Computed values

We ran PBEsol ΔSCF on r²SCAN+rVV10 geometries on a surface O atom (bonded to Si, and to Hf of the adsorbate; 0.4 Å below the adsorbate-free surface's top heavy atom) beside the adsorbed product of the step O-Hf(NEtMe)3* + glycol → O-Hf(NEtMe)2(OCH2CH2OH)* + HNEtMe (earlier: Hf(NEtMe)4 binds at O-H and loses NEtMe as HNEtMe) on (101)-oriented α-cristobalite SiO2 with a single-silanol surface concentration of 4.9 × 10¹⁴ cm⁻² (adsorbate coverage of 0.61 per nm²) (remark: its lab check passed, but had no case like this; the product may have lower forms) and found that its core-level O 1s binding energy (from the vacuum level of the adsorbate-free surface, calibrated to one measured line) is 536.40 eV and its core-level O 1s binding-energy shift (relative to the substrate's own line) is -1.54 eV.

We ran r²SCAN+rVV10 on the reaction Si-CH3 + H2O → Si-OH + CH4 of one molecule with one Si-CH3 bond in a-SiCN:H (39 at.% H, Si36N22C28H54) (at one 1.87 Å bond picked as typical, with the attacked Si bonded to 1 H and 3 C, and the leaving C to 3 H and 1 Si at angles of 105°, 113° and 114° to the bond, with the molecule beside it, before it reacts) (remark: the glass is a bond-switching model) and found that its distance from the attacked Si to the leaving C is 1.87 Å, its distance from the attacked Si to the molecule's O is 6.06 Å, its distance from the molecule's O to the transferred H is 0.98 Å and its distance from the leaving C to the transferred H is 4.52 Å.

We ran r²SCAN + a Boltzmann size-effect model on Re3N in P-6m2 (monocrystalline with (10-11) top facet, current flow along [-12-10], zero surface specularity) (remark: not checked against measurements; its bulk resistivity comes from a calculation that missed its lab check) and found that its square-wire resistivity at 295 K (5 nm wide) is 33.5 μΩ cm, its square-wire resistivity at 295 K (10 nm wide) is 25.0 μΩ cm and its square-wire resistivity at 295 K (20 nm wide) is 20.7 μΩ cm.

We ran harmonic transition-state theory on RPBE//rev-vdW-DF2 on the CCCCC* ⟶ CCC* + C2* dissociation on the mixed Ru/Si-terminated (110) facet of RuSi (CsCl type) (remark: the surface itself rearranges) and found that its log10 of the forward rate constant in s⁻¹ (200 °C) is -6.4, its log10 of the forward rate constant in s⁻¹ (300 °C) is -3.1, its log10 of the forward rate constant in s⁻¹ (400 °C) is -0.9 and its log10 of the backward rate constant in s⁻¹ (300 °C, per site at unit coverages) is 1.7.